First-principles data

splitting of CCCHCO* into co-products CHCC* and CO* on the (10-11) face of ruthenium
functional: harmonic transition-state theory on r²SCAN+rVV10//rev-vdW-DF2
remark: the same calculation in rev-vdW-DF2 missed its lab check on barriers
log₁₀ of the forward rate constant k_f (s⁻¹) at 200 °C: 7.6
log₁₀ of the forward rate constant k_f (s⁻¹) at 300 °C: 8.7
log₁₀ of the forward rate constant k_f (s⁻¹) at 400 °C: 9.5
log10 of the reverse rate coefficient in s⁻¹ per surface site at 300 °C, for unit coverages of the reacting species: -0.1

surface reaction NH2_ads → NH_ads + H_ads on single-crystal Mo(110)
functional: harmonic transition-state theory on rev-vdW-DF2
remark: this method missed its lab check on barriers
log₁₀ of the forward rate constant k_f (s⁻¹) at 200 °C: 9.3
log₁₀ of the forward rate constant k_f (s⁻¹) at 300 °C: 10.0
log₁₀ of the forward rate constant k_f (s⁻¹) at 400 °C: 10.5
log10 of the reverse rate coefficient in s⁻¹ per surface site at 300 °C, for unit coverages of the reacting species: 0.8

reaction Rh(acac)(cod)* → Rh(cod)* + acac* on Rh(111) precovered with 5.7 NH per nm², 1.57 nm² cell, acac: acetylacetonate, cod: 1,5-cyclooctadiene
functional: harmonic transition-state theory on optB88-vdW//rev-vdW-DF2
remark: the same calculation in rev-vdW-DF2 missed its lab check on clean surfaces' barriers; may be too fast, as any rise to the separated fragments isn't counted
log₁₀ of the forward rate constant k_f (s⁻¹) at 200 °C: -1.0
log₁₀ of the forward rate constant k_f (s⁻¹) at 300 °C: 1.2
log₁₀ of the forward rate constant k_f (s⁻¹) at 400 °C: 2.7
log10 of the reactive sticking coefficient at 300 °C, neglecting site blocking by the layer: -3.9

reaction Ir(EtCp)(chd)* → Ir(cyclo[C(CHCH3)CHCHCHCH])(chd)* + H* on Ir(211), chd: 1,3-cyclohexadiene
functional: harmonic transition-state theory on rev-vdW-DF2
remark: this method missed its lab check on barriers; the saddle is mainly another motion than the bond's breaking
log₁₀ of the forward rate constant k_f (s⁻¹) at 200 °C: 9.4
log₁₀ of the forward rate constant k_f (s⁻¹) at 300 °C: 9.9
log₁₀ of the forward rate constant k_f (s⁻¹) at 400 °C: 10.2
log10 of the reverse rate coefficient in s⁻¹ per surface site at 300 °C, for unit coverages of the reacting species: -1.4
log10 of the reactive sticking probability at 300 °C: 0.0